Calculated properties

According to DFT-HSE06, Ga₂Se₂S (Imm2, orthorhombic) has a calculated direct gap Eg^dir of 2.48 eV and a calculated band gap including spin-orbit coupling of 2.45 eV.